{"formula": "C4H5NO4S", "sg": "P-1", "case": "+3% biaxial strain in the (001) plane", "xc": "B3LYP", "theoretical VBM–CBM gap [eV]": 5.37}
{"formula": "F6 Ga1 Tl1", "sg": "#148", "case": "with the lattice vectors of InGaF6", "xc": "evGW@r2SCAN", "theoretical VBM–CBM gap [eV]": 7.39}
{"formula": "Cu4 Mn1 Te4", "sg": "#121", "xc": "SevenNet-0 (machine-learned potential)", "single-crystal elastic constant C44 [GPa]": 16.78, "Poisson's ratio (Hill)": 0.391, "vL (polycrystal) [km/s]": 3.250, "transverse elastic wave velocity in the polycrystal [km/s]": 1.374, "elastic-constant Debye temperature TD [K]": 160.5}
{"formula": "Cd3S2Te", "sg": "Cm", "case": "+4.5% biaxial strain in the (001) plane, other dimensions held", "xc": "GW (G0W0@PBEsol)", "theoretical Eg (direct) [eV]": 0.923}